First-principles data

We ran LDA on rutile TiO2 with 1 Ti replaced by W and 2 O by N in a supercell of 16 formula units (lowest-energy arrangement found, fully relaxed cell, space group Fmm2, axes of the ideal rutile cell with a ≤ b) (remark: not checked against measurements) and found that its lattice constant a is 4.567 Å, its b is 4.567 Å, its lattice parameter c is 2.928 Å, its V/Z is 30.54 Å^3 and its maximum deviation from 90° of the angles between lattice vectors is 0.2 deg.

When substitutional Y_Hf defect at the (010) 180° domain wall of Pca2_1 HfO2 (tetragonal pattern not reversed, polar layers in register, biaxially strained -2% across the polar axis, charge -1, defect at (0, 0, 0) of the non-polar parent's unit cell, 52 Å² of wall per defect) is calculated with r²SCAN on r²SCAN+rVV10 geometries (remark: not checked against measurements; the wall is held partway through a step, so it depends on the defects' spacing; uncorrected for its images' field, which can attract the wall), the binding energy between defect and domain wall, Eb > 0 for attraction is 0.129 eV.

When AlClF2 adsorbed on Al-terminated D023-ZrAl3(110) is calculated with rev-vdW-DF2, the d_min(Al_ads-Al_surf) is 2.81 Å, the d_min(Al–Zr), adsorbate Al to surface Zr is 2.86 Å, the d_min(F–Al), adsorbate F to surface Al is 1.89 Å, the d(Al–Cl) in the adsorbate is 2.14 Å and the d(Al–F) in the adsorbate is 1.84 Å.

We ran r²SCAN on BeTe (space group #216) ((111)[11-2] shear loading, all other σij = 0) and found that its strain perpendicular to the slip plane at a shear strain of 1.4% is 0.0 %, its strain perpendicular to the slip plane at a shear strain of 3.5% is 0.0 %, its strain perpendicular to the slip plane at a shear strain of 7% is 0.1 %, its strain perpendicular to the slip plane at a shear strain of 10.5% is 0.2 %, its strain perpendicular to the slip plane at a shear strain of 14% is 0.4 % and its strain perpendicular to the slip plane at a shear strain of 17.5% is 0.5 %.

When CoAl (space group #221) ((123)[11-1] shear loading, all other σij = 0) is calculated with r²SCAN (remark: run without spin, though a magnetic state lies lower at the highest stress), the relative volume change at 21% shear strain is 2.5 %, the relative volume change at 24.5% shear strain is 3.2 %, the relative volume change at 26.2% shear strain is 3.6 % and the relative volume change at 28% shear strain is 3.9 %.

We ran ωB97X-D3(BJ) on the gas-phase reaction CoCp2 + Si(OH)3(Si(OH)3) → Co(Si(OH)3)Cp + Si(OH)3(cyclo[CHCHCHCHCH]) (second reactant: a molecular model of an oxygen vacancy, which is an Si-Si bond; surface modeled: silica) (remark: a ground state's spin is unsure) and found that its r(Co–Si) for the bond formed in the first product is 2.36 Å, its Mayer bond order of the new Co-Si bond in the first product is 0.95 and its partial atomic charge (Hirshfeld) on Co in product 1 is 0.26 e.

We ran PBEsol on r²SCAN geometries on gold diffusion via vacancies in Ni3Si (space group #221) (on the Ni sublattice, in a pair with one Ni vacancy) (remark: the same calculation in r2SCAN missed its lab check; an upper bound) and found that its Q at fixed vacancy concentration is 0.94 eV.

We ran RPBE//rev-vdW-DF2 on Si2H6* → 2 SiH3* on Si-terminated tetragonal MoSi2(112) with 6.5 Br/nm² preadsorbed (lateral cell area: 1.24 nm²) (remark: not checked against measurements; the surface itself rearranges; the layer rearranges into a higher form than its reference, and a lower one may exist; the layer has a lower arrangement that the search missed) and found that its ΔE of reaction with adsorbates at infinite separation is 1.15 eV.

When Sr on Hf's site next to Ti on Hf's site in HfZrO4 (space group Pc) (polar orthorhombic phase, Hf and Zr in alternate (001) planes, charge -1, spin 1/2, about C1 symmetry, nucleus: Zr with 7 O at 2.02 to 2.40 Å, 2.1 Å from the atom with the most spin) is calculated with DD-PBE0 on HSE06 geometries (remark: this charge is never the stable one; the isotropic part is numerically unsure by about 3 MHz; the isotropic part lacks core polarization), the isotropic hyperfine parameter a for zirconium-91 is 12.7 MHz.

We ran PBEsol on HSE06 geometries on the Ge_{Zr}–Ge_{Zr} pair in monoclinic ZrO2 (space group #14) (charge -1, spin 1/2, about C1 symmetry, nucleus: Ge with 3 O at 1.83 to 1.87 Å, part of the defect and with the most spin) (remark: this charge is never the stable one) and found that its CQ(⁷³Ge) is 26.0 MHz and its integrated spin magnetization in the atom's Voronoi volume is 0.423 electrons.

We ran ωB97M-V/SMD//B3LYP-D4 on the second intermediate in the aqueous cleavage of the Sn-O bond of Sn(CH3)2(OH)-OSn(OH)2CH3 (a cluster model of a tin-oxo resist) by HF (3 further explicit waters, etchant at 1 mol/L, a path on which the metal first binds the new group; at this point: with the bond whole and a new group other than water on the metal) and found that its WBI(Sn–O_leaving) is 0.53, its IAO atomic charge at the Sn centre is 1.78 e, its IAO charge on the leaving O is -0.87 e and its Wiberg bond index of the newly formed Sn–F bond is 0.37.

When Si3H8* + Cl* → SiH3SiH2SiH2* + HCl* on Si-terminated Mo3Si(110) with a Cl precoverage of 8.9 per nm² (lateral cell area: 1.35 nm²) is calculated with RPBE//rev-vdW-DF2 (remark: the barrier may be too high, as the path starts above the reactants' lowest state; the layer rearranges into a higher form than its reference, and a lower one may exist; it binds differently on the clean surface), the ΔEa,app (covered − clean), with gas-phase reference states is 6.46 eV.

When a freestanding (110) thin film (t = 0.83 nm) of HfSi2 (space group #63) (atomic layers: 14, termination: Si on both faces, as-cut spacing to next Si layer: 0.38 Å, temperature: 300 K, transport direction: [001]) is calculated with r²SCAN (remark: not checked against measurements), the width-normalised Sharvin conductance GSh/W is 4.67 G₀/nm, the Sharvin conductance per unit area is 0.437 ×10¹⁵ S/m², the ballistic conductance per area normalized to the bulk value is 1.05 and the conductivity ratio σ/σ_bulk assuming equal, constant relaxation times is 0.666.

When hexafluoroacetylacetone (enol) adsorbed on GaN(0001), with NH2 on three in four of the top Ga atoms and NH3 on the rest (coverage 0.95 per nm², intact) is calculated with rev-vdW-DF2//r²SCAN+rVV10 (remark: not checked against measurements; the slab has an unscreened polarization field; at best metastable, as a reacted form is lower in r2SCAN+rVV10), the E_slab+ads − E_slab − E_ads,free is -0.54 eV.

When the O_{i}–La_{Al} pair in corundum (Al2O3) (charge -1, spin 1/2, about C1 symmetry, nucleus: Al with 6 O at 1.82 to 2.18 Å, 1.85 Å from the atom with the most spin) is calculated with PBEsol on HSE06 geometries (remark: this charge is never the stable one), the quadrupole coupling constant CQ(²⁷Al) is 7.31 MHz and the integrated spin magnetization in the atom's Voronoi volume is -0.005 electrons.

We ran r²SCAN on an O atom (bonded to 1 In, 2 Ga and 1 Zn; 3.91 Å from the defect) at interstitial H (charge -1; as H on metal; nearest metals Zn at 1.6 Å, Zn at 1.8 Å, Ga at 2.5 Å, Zn at 3.1 Å and Zn at 3.3 Å) in amorphous In-Ga-Zn-O (In:Ga:Zn = 1:3:6) (remark: such values missed their lab check; a learned potential made the glass; usually not the lowest form at this charge) and found that its ¹⁷O quadrupole coupling constant (C_Q) is 3.23 MHz and its ηQ is 0.56.

We ran PBEsol on r²SCAN geometries on the Ga primary knock-on atom (PKA) in GaP (space group #216) (primary knock-on atom with 4 bonds to P, initial kinetic energy 13.1 eV, directed along [-1 1 0.2], 43° from head-on with a bonded neighbor, aimed 0.5 Å wide of the Ga atom 3.8 Å ahead, one 144-atom simulation at 0 K) (remark: not checked against measurements) and found that its trajectory's peak potential energy above that of the defect-free crystal is 9.01 eV.

When [Ir(NH3)2(H2O)4]⁴⁺(aq) (octahedral structure, 2S + 1 = 2) is calculated with B3LYP-D4/C-PCM with 12 explicit outer waters (remark: a species often fell apart among outer waters), the number of solute–H···OH₂ hydrogen bonds to the outer waters is 12 and the count of accepted hydrogen bonds from outer-sphere water is 1.

We ran rev-vdW-DF2//r²SCAN+rVV10 on the reaction O-H* + GeI4 → O-GeI3* + HI (first ligand exchange) on hydroxylated HfO2(-111) of the monoclinic phase, with 2.3 terminal and 2.3 bridging OH groups per nm² (lateral cell size 1.31 nm²) (remark: not checked against measurements) and found that its ΔE_ads of the pre-reaction complex (negative when bound) is -0.92 eV, its energy of the separated products relative to the separated reactants is -0.19 eV, its net energy change from isolated reactants to isolated products at the most favorable site examined is -0.44 eV, its ΔE (separated reactants → adsorbed products, before desorption) is -0.78 eV and its gaseous product desorption energy is 0.59 eV.

When solid Tl(diglyme)(hfac) (Pnma molecular crystal, 4 f.u. per primitive cell) is calculated with rev-vdW-DF2 (remark: this method missed its lab check on differences between like compounds; probably too high, as the crystal has no thermal expansion or disorder; a very soft mode may overstate the entropy and pressure), the entropy of sublimation at 298 K and 1 bar is 240 J/(mol K).

When V_O near the a-HfO2/a-InGaZn4O7 interface (d_int = 2.7 Å (in a-InGaZn4O7, from interface #1)) is calculated with HSE (remark: one site in one model; one charge is only metastable; includes a wider rearrangement of the stack; an unsure charge correction; a lower structure may be missing; this method missed its lab check), the thermodynamic transition level ε(+2/+1) relative to the valence band maximum of amorphous InGaZn4O7 is 4.50 eV.

When the aqueous reaction H3PO4 + [Si(O)(OSiH3)3]⁻ → [Si(O)(OSiH3)2(OP(O)(OH)2)]⁻ + SiH3(OH) (undissociated molecules at 1 mol/L in pure water, no explicit solvent) is calculated with LC-ωPBE-D3(BJ)/SMD//B3LYP-D4 (remark: checked against only a few measurements), the ΔrG(25 °C) is -69.7 kJ/mol.

We ran r²SCAN on the Pt_{Al} defect in NbAl3 (space group #139) (lowest-energy inequivalent site) and found that its net Bader charge of platinum is -3.17 e, its Pt site moment, m(Pt) is 0 μ_B, its defect relaxation volume is 1.5 Å^3, its minimum Pt-Al distance is 2.64 Å and its minimum Pt-Nb distance is 2.96 Å.

We ran r²SCAN+rVV10 on a top Al atom (originally bonded to 6 F) carrying 3 acac (the surface has 3 F fewer) on six-coordinate site of α-AlF3(01-12) (A = 1.92 nm² per surface cell) (remark: a state may be metastable; crowded by its periodic images) and found that its Bader net atomic charge (NAC) of Al is 2.63 e, its total Bader charge on the ligands is -2.49 e, its outward atomic displacement of Al is 1.42 Å, its smallest bond length linking the aluminum atom to the surface is 1.74 Å and its number of surface bonds retained by the Al atom is 2.

When C on Si's site next to interstitial K in alpha-quartz SiO2 (space group P3221) (charge 0, spin 1/2, about C1 symmetry, nucleus: Si with 4 O at 1.60 to 1.62 Å, 2.86 Å from the atom with the most spin) is calculated with r²SCAN on HSE06 geometries (remark: the isotropic part lacks core polarization), the isotropic ²⁹Si hyperfine parameter A_iso is -43.7 MHz and the axial component b of the ²⁹Si hyperfine tensor (A∥ = a + 2b) is -3.30 MHz.

We ran r²SCAN+rVV10//rev-vdW-DF2 on the reaction TiCpCl3* → Ti(cyclo[CCHCHCHCH])Cl3* + H* on Al-terminated γ-TiAl(110) precovered with 6.6 H per nm² (1.37 nm² cell) (remark: the same calculation in rev-vdW-DF2 missed its lab check on clean surfaces' barriers; the energy of spin polarization is rev-vdW-DF2's; the layer rearranges into a lower form than its reference; the layer has a lower arrangement that the search missed; counts from the reactant's rearranged layer; the top may be too high, as its layer is in a higher form than the reactant's; the slab's lower magnetic state isn't used) and found that its Ea from the adsorbed reactant is 1.34 eV.

We ran ωB97M-V//ωB97X-D3(BJ) on the gas-phase dissociative ionization e⁻ + P(NEt2)2(OH) → P(NEt2)2⁺ + OH + 2 e⁻ (remark: not checked against measurements) and found that its minimum energy thermochemically required for the reaction at 0 K is 9.38 eV.

When the Mn_{Si} defect in 3C-SiC (3C polytype, charge +1, spin 1, about Td symmetry, nucleus: C with 4 Si at 1.88 to 1.89 Å, 3.62 Å from the atom with the most spin, mean of 12 alike) is calculated with DD-PBE0 on HSE06 geometries (remark: may be spin-contaminated), the ¹³C isotropic hyperfine parameter a_iso is 0.42 MHz, the dipolar part of the ¹³C hyperfine interaction, (A∥ − A_iso)/2 is 0.54 MHz and the integrated spin magnetization in the atom's Voronoi volume is 0.000 electrons.

We ran GGA-PBEsol on an uncharged 180° domain wall in an NbOI2-type monolayer of NbOClBr (Cl and Br on alternate bridges, with the metals paired across Cl) (started between two pairs of chains, two walls per 2 cells) (remark: not checked against measurements; the wall may be at a saddle, and functionals differ widely) and found that its domain-wall energy per unit length (negative when stripes are favoured) is 0.26 meV/Å and its ratio of the peak polar displacement between domain walls to that of the monodomain layer is 0.99.

When Si2Cl6 adsorbed on Co/Si-terminated CoSi(100) precovered with 2.6 acac per nm² (1.56 nm² cell, acac: acetylacetonate) is calculated with rev-vdW-DF2 (remark: this method missed its lab check on clean surfaces), the chemisorption or physisorption energy (negative if bound) is -0.53 eV.

When an interstitial W atom in OSG (SiCOH) with two methyl groups per three Si atoms (average of the lowest-energy sites of the cells) is calculated with PBEsol on r²SCAN geometries (remark: not checked against measurements; the glass is a bond-switching model), the double donor level (+2/+1) above Ev is 1.20 eV.

We ran r²SCAN+rVV10 on C-substituted perovskite SrZrO3 (1 C on Zr sites per 8 formula units) (at zero stress, P1 phase, pseudocubic a ≤ b ≤ c) (remark: not checked against measurements; includes local shifts around the defects) and found that its avg. Zr polar shift ∥ a is 0.038 Å, its b component of the average Zr polar displacement is 0.030 Å, its polar displacement parallel to c averaged over zirconium sites is 0.056 Å and its polarization P from ionic displacements and formal charges is 24.0 μC/cm2.